First-principles data

- Pd0.75Ir0.25Si in Pnma, random alloy: DFT (r2SCAN) mean atomic volume 14.6 Å^3/atom